{"formula": "VSnTe4", "sg": "P2/m", "case": "neutral V vacancy, 24-atom cell", "xc": "rVV10", "average nearest-neighbor outward relaxation at the defect site [angstrom]": -0.122, "largest host-atom relaxation distance [angstrom]": 0.630}
{"formula": "Nb6BiSb", "sg": "Pm-3", "case": "neutral Nb vacancy defect (VNb), simulation box of 32 atoms", "xc": "DFT (r2SCAN)", "average nearest-neighbor outward relaxation at the defect site [angstrom]": 0.007, "largest host-atom relaxation distance [angstrom]": 0.098}